DFT results

| crystal | symmetry | system | lab value | method | remark | formation energy [eV/atom] |
|---|---|---|---|---|---|---|
| SrNiSn | C2/m | - | - | SevenNet-0 (machine-learned potential) | - | -0.48 |
| FeWP2 | P63/mmc | - | - | DFT (PBEsol) | - | -0.57 |
| cubic InS (indium monosulfide) | #225 | - | InS (Pnnm): formation enthalpy -133.9 kJ/mol (298 K) | HSE06 hybrid DFT | - | -0.42 |
| tetragonal La2FeRuAl6 | #123 | superlattice period 2 + 2 | - | revTPSS | doubtful: it includes the strain energy of another functional's geometry | -0.41 |